* Li2PdAg in Fm-3m, cubic: DFT (r2SCAN) magnetic moment 0.00 μB/atom
* TlNbI2Br4 in P1, triclinic: r²SCAN+rVV10 magnetic moment 0.00 μB/atom
* Cd4SbPI2 in Pc, monoclinic: r²SCAN+rVV10 magnetic moment 0.00 μB/atom
* Sr3Cu4O8 in P21/c: r²SCAN+U magnetic moment 0.00 μB/atom
* Li2ThS3 in C2/m, monoclinic: DFT (r2SCAN) magnetic moment 0.00 μB/atom
* NaAgZn4Sc2O8 in R-3m, rhombohedral: DFT-PBEsol magnetic moment 0.00 μB/atom
* Co3Ni2 in R-3m: DFT (r2SCAN) magnetic moment 1.39 μB/atom [measured: Co0.6Ni0.4 (alloy, Fm-3m): saturation moment per atom = 1.33 μB]
* ZnCoMn5N7 in Cm, monoclinic: DFT (r2SCAN) magnetic moment 0.00 μB/atom
* Li3LaF6 in P21/m: r²SCAN+U magnetic moment 0.00 μB/atom
* Ti2O2N in Immm, orthorhombic: DFT (r2SCAN) magnetic moment 0.00 μB/atom
* silicon ditelluride in I-42d, tetragonal: hybrid DFT (HSE06) magnetic moment 0.00 μB/atom
* gamma-trititanium pentoxide: r²SCAN+U (remark: the magnetic order is undecided) magnetic moment 0.25 μB/atom
* CsKHgGe in Pnma: r²SCAN+rVV10 magnetic moment 0.00 μB/atom
* YCuS2 in P3m1: DFT (r2SCAN) magnetic moment 0.00 μB/atom
* V2RuSi in F-43m, cubic: DFT (r2SCAN) magnetic moment 0.49 μB/atom
* LaSbSiO6 in P312: DFT (r2SCAN) magnetic moment 0.00 μB/atom
* K8Bi3Ta5O24 in R-3m, rhombohedral: hybrid DFT (HSE06) magnetic moment 0.00 μB/atom
* KCoO2 in Pbca: r²SCAN+U+rVV10 magnetic moment 0.00 μB/atom
* ZnGeAsP in Cc, monoclinic: DFT (r2SCAN) magnetic moment 0.00 μB/atom
* Ca4BiO4 in I4/mmm: rev-vdW-DF2 magnetic moment 0.00 μB/atom
* FeTi2NbO8 in C2/m, monoclinic: r²SCAN+U magnetic moment 0.00 μB/atom
* MgNi10V2O16 in R-3m, rhombohedral: r²SCAN+U (remark: the magnetic order is undecided) magnetic moment 0.28 μB/atom
* In3Ga9O17 in P63/mmc, hexagonal: r²SCAN+rVV10 magnetic moment 0.00 μB/atom
* Ba8HfTi7O24 in I4mm, tetragonal: DFT (r2SCAN) magnetic moment 0.00 μB/atom
* Sc2NbB5 in Pmma, orthorhombic: DFT (r2SCAN) magnetic moment 0.00 μB/atom
* Th4Ru7As6 in Im-3m, cubic: DFT-PBEsol magnetic moment 0.00 μB/atom
* W2Si3As3S4 in P-6: r²SCAN+D4 magnetic moment 0.00 μB/atom
* ScO in P-6m2: DFT (r2SCAN) magnetic moment 0.00 μB/atom
* CuPtTe2 in P-3m1, trigonal: DFT (r2SCAN) magnetic moment 0.00 μB/atom
* Ge3SiO8 in P-421m: DFT (r2SCAN) magnetic moment 0.00 μB/atom
* ZnAl2SnP4 in I-4, tetragonal: HSE06+D3 magnetic moment 0.00 μB/atom
* MoAs2Te2 in R3m, rhombohedral: r²SCAN+rVV10 magnetic moment 0.00 μB/atom